First-principles data

Ti6Mo2CuNi3 [I4mm]
functional: r2SCAN+rVV10
remark: doubtful: the cell and its end members may not have kept one structure
ΔH_mix relative to Ti₃MoCu₂ (P4/mmm) and Ti₃MoNi₂ (P4/mmm): 2.893 meV per atom

NiCuMoTi₃ [I4/mmm, no. 139]
functional: r2SCAN+rVV10
remark: doubtful: the cell and its end members may not have kept one structure
ΔH_mix relative to Ti₃MoCu₂ (P4/mmm) and Ti₃MoNi₂ (P4/mmm): 2.732 meV per atom